We ran r2SCAN on Fe substituting for Si in Ti5Si3 (P63/mcm) (1 in 12) and found that its substitution energy is 2.8 eV. We ran HISS on a (010) slab of Zn2CuRh3 (Cmmm) (slab thickness = 12.6 Å) and found that its DOS near EF (about ±0.2 eV) is 0.480 states/eV per atom. When an As dopant on a Se site (AsSe) (site 1 of 3) in ordered WS0.5Se1.5 (Pmm2) (1-in-12 replacement) is calculated with r²SCAN+rVV10 (remark: doubtful: it includes the strain energy of another functional's geometry), the substitution energy is 1.7 eV. We ran r²SCAN+SOC on a Zn dopant on a Pd site (ZnPd) in GaInPd4Nb2 (Pmmm) (1-in-16 replacement) and found that its DOS near EF (about ±0.4 eV) is 0.615 states/eV per atom. We ran MS-B86bl on HgPbSSe (P3m1) and found that its computed largest energy gap near the Fermi level is 0.893 eV and its computed E_LUMO − E_HOMO is 0.893 eV. When WTa3C4 (C2/m) is calculated with LDA, the DOS near EF (about ±0.4 eV) is 0.352 states/eV per atom. We ran HLE17 on a (11-20) slab of In4HgP4S (R3m) (slab thickness = 6.2 Å) and found that its IP is 6.5 eV. We ran HSE06 on a neutral P-site vacancy (VP) in Y3PO3 (P-1) (28-atom supercell) and found that its computed largest energy gap near the Fermi level is 0.494 eV and its computed E_LUMO − E_HOMO is 0.000 eV.